First-principles data

With LAK, we obtain for Nb2Mo2Se5S [Pm] (remark: doubtful: it includes the strain energy of another functional's geometry) an enthalpy of mixing ΔH_mix from the P21/m end members NbMoSe3 and NbMoS3 of 20.90 meV per atom.